| compound | symmetry | method | modulus of elasticity in shear [GPa] | Young's modulus E [GPa] |
|---|---|---|---|---|
| Mg7Ga4 | P-6m2 | r2SCAN | 32 | 79 |
| Y2Zn3Si | Pmc21 | r2SCAN | 59 | 143 |
| Sc2SeS2 | C2/m | r2SCAN | 40 | 99 |
| Hf5TaN6 | C2/m | r2SCAN | 152 | 388 |
| cobalt ludwigite (Co3O2(BO3)) | - | r²SCAN+U | 77 | 204 |
| ZrNbB3 | Cmcm | r2SCAN | 222 | 516 |
| Bi24OsAs7S48 | P1 | r²SCAN+rVV10 | 13 | 33 |
| NdPdSb | P63/mmc | r2SCAN | 35 | 93 |